Calculated properties

| compound | space group | functional | CBM effective mass [mₑ] |
|---|---|---|---|
| Cl₅Cs₂In | I4mm | PBEsol | 0.61 |
| ZnAl2O4 | Cmcm | r2SCAN | 0.35 |